zinc blende BP in F4̄3m, cubic, Br substituting for P, 1 in 27 by SCAN+rVV10 (remark: doubtful: the moment doesn't fit the electron count, so bands are partly filled on this k-mesh) -> total spin magnetic moment of the cell 0.666 μB, maximum spin magnetic moment on a single atom 0.044 μB
YCu6Ga6 in C2/m, neutral Cu vacancy (site 2 of 2), 26-atom cell, from the pure elements by SOGGA11 (remark: doubtful: it includes the strain energy of another functional's geometry) -> formation enthalpy 0.25 eV